When a surface Zn atom (bonded to 5 O; 1.1 Å below the adsorbate-free surface's top heavy atom; one of 2 alike) beside intact adsorbed MeOH on ZnO(0001) (wurtzite, hydroxylated, 5.6 bridging OH/nm²) (adsorbed at a surface density of 0.92 × 10¹⁴ per cm²) is calculated with r²SCAN on r²SCAN+rVV10 geometries (remark: the slab has an unscreened polarization field; a bond of the surface opens), the atoms-in-molecules (AIM) charge on Zn in the ground state is 1.36 e, the Bader charge of Zn with the core hole (hole charge included) is 1.93 e and the initial-state ΔBE(Zn 2p3/2) range across like atoms (max − min) is 0.06 eV.